second transition state in the aqueous cleavage of the Si-C bond of Si(OH)F2-CH3 (a cluster model of a low-k organosilicate) by water (helped by ethylenediamine), 3 further explicit waters, etchant at 1 mol/L, associative path; at this point: Si-C breaks and H transfer; ωB97M-V/SMD//B3LYP-D4; Si-C Wiberg bond order (bond to the leaving group) 0.35; intrinsic atomic orbital charge on the central Si 1.95 e; intrinsic atomic orbital charge on the leaving C -0.82 e
the first transition state in the aqueous cleavage of the Si-C bond of SiF3-CH2F (a cluster model of a low-k film, as made or after a plasma) by water, 3 further explicit waters, in pure water, associative path; at this point: Si-O forms and H transfer; ωB97M-V/SMD//B3LYP-D4; Si-C Wiberg bond order (bond to the leaving group) 0.77; intrinsic atomic orbital charge on the central Si 1.99 e; intrinsic atomic orbital charge on the leaving C -0.38 e; Si-O Wiberg bond order (forming bond) 0.15
intermediate in the aqueous cleavage of the Si-C bond of SiF3-CH2SiH3 (a cluster model of SiC or SiCO) by two HF, 3 further explicit waters, etchant at 1 mol/L, its parts already together, associative path; at this point: adduct; ωB97M-V/SMD//B3LYP-D4; Si-C Wiberg bond order (bond to the leaving group) 0.78; intrinsic atomic orbital charge on the central Si 1.94 e; intrinsic atomic orbital charge on the leaving C -1.13 e
Si(OH)3-CF3 in water, before any attack on the bond shown by the dash; ωB97M-V/SMD//B3LYP-D4; Si-C Wiberg bond order (bond to the leaving group) 0.67; intrinsic atomic orbital charge on the central Si 1.83 e; intrinsic atomic orbital charge on the leaving C 0.56 e; HOMO energy -11.665 eV; LUMO energy (may be a diffuse state) 0.668 eV
second transition state in the aqueous oxidation of the Si-C bond of Si(OH)F2-CH3 (a cluster model of a low-k organosilicate) by H2O2, 3 further explicit waters, etchant at 1 mol/L, multistep oxidation; at this point: C-O forms, Si-C breaks, O-O breaks and H transfer; ωB97M-V/SMD//B3LYP-D4 (remark: probably too high, as this functional overestimates saddles with a long O-O bond); Si-C Wiberg bond order (bond to the leaving group) 0.52; intrinsic atomic orbital charge on the central Si 1.92 e; intrinsic atomic orbital charge on the leaving C -0.81 e
the intermediate in the aqueous oxidation of the Si-C bond of Si(OH)F2-CH2SiH3 (a cluster model of SiC or SiCO) by H2SO5, 3 further explicit waters, etchant at 1 mol/L, its parts already together, multistep oxidation; at this point: adduct; ωB97M-V/SMD//B3LYP-D4; Si-C Wiberg bond order (bond to the leaving group) 0.77; intrinsic atomic orbital charge on the central Si 1.88 e; intrinsic atomic orbital charge on the leaving C -1.13 e
first transition state in the aqueous cleavage of the Si-C bond of Si(OH)2-CH2 in the ring Si(OH)2CH2(SiH2CH2) (a cluster model of SiC or SiCO) by OH⁻, 3 further explicit waters, etchant at 1 mol/L, associative path; at this point: Si-O forms; ωB97M-V/SMD//B3LYP-D4; Si-C Wiberg bond order (bond to the leaving group) 0.75; intrinsic atomic orbital charge on the central Si 1.66 e; intrinsic atomic orbital charge on the leaving C -1.11 e; Si-O Wiberg bond order (forming bond) 0.23